Calculated properties

When LaGdAu2 (space group Fm-3m) is calculated with DFT (r2SCAN), the maximum local moment m_max is 7.18 Bohr magnetons, the magnetization is 0.00 T, the magnitude of the spin polarization at the Fermi level is 0.0 % and the FM stabilisation energy against the most favourable competing order is -17 meV per magnetic atom.
When Mn2Ni6H (space group P-3m1) is calculated with DFT (r2SCAN), the maximum local moment m_max is 3.61 Bohr magnetons, the magnetization is 1.38 T, the magnitude of the spin polarization at the Fermi level is 49 % and the FM stabilisation energy against the most favourable competing order is 61 meV per magnetic atom.
We ran DFT (r2SCAN) on CaO6RhSr2 (space group P21/c) and found that its maximum local moment m_max is 1.27 Bohr magnetons, its magnetization is 0.00 T and its FM stabilisation energy against the most favourable competing order is -26 meV per magnetic atom.
When F9K3Mn2 (space group R3m) is calculated with r²SCAN+U, the maximum local moment m_max is 3.98 Bohr magnetons, the magnetization is 0.43 T and the FM stabilisation energy against the most favourable competing order is 0.0 meV per magnetic atom.
We ran DFT-PBE on KCrVF6 (space group F-43m) and found that its maximum local moment m_max is 2.23 Bohr magnetons, its magnetization is 0.00 T and its FM stabilisation energy against the most favourable competing order is -89.4 meV per magnetic atom.
When ordered K1.5Na0.5WTcO6 (space group P63/mmc) is calculated with r²SCAN+rVV10, the maximum local moment m_max is 1.26 Bohr magnetons, the magnetization is 0.00 T and the FM stabilisation energy against the most favourable competing order is -189 meV per magnetic atom.
We ran DFT (r2SCAN) on B3MnRh6 (space group P63mc) and found that its maximum local moment m_max is 3.79 Bohr magnetons, its magnetization is 0.00 T, its magnitude of the spin polarization at the Fermi level is 0.0 % and its FM stabilisation energy against the most favourable competing order is -14 meV per magnetic atom.
When cadmium manganite (space group I41/a) is calculated with DFT (r2SCAN), the maximum local moment m_max is 3.25 Bohr magnetons, the magnetization is 0.00 T and the FM stabilisation energy against the most favourable competing order is -11 meV per magnetic atom.